Simulation summary

r²SCAN run on RaFeN3 (Cmcm, #63) finished: a-axis hole effective mass = 2.0 m_e, m_h* along c = 2.8 m_e, m*_h,b = 41 m_e
r²SCAN run on La3Ga5SnO14 (P321, #150) finished: hole effective mass m_h* in the (001) plane = 3.6 m_e, m_h* along c = 9.8 m_e